Computed values

Formula & System & Method & Remark & Gibbs energy of the reactant complex relative to the separated reactants (25 °C) [kJ/mol] & Gibbs energy of the transition state relative to the separated reactants (2 Ge-O bonds form, Ge-Ge breaks and O-O breaks, 25 °C) [kJ/mol] & Gibbs energy of the product complex relative to the separated reactants (25 °C) [kJ/mol] \\
\hline
oxidation of the Ge-Ge bond of cluster-model germanium, GeH(GeH$_3$)$_2$-GeH$_3$, by H$_2$O$_2$ with added NH$_3$ in water & 3 further explicit waters, etchant at 1 mol/L, its parts already together, one-step oxidation & LC-ωPBE-D3(BJ)/SMD//B3LYP-D4 & this method missed its lab check & 18.7 & 170.1 & -317.8 \\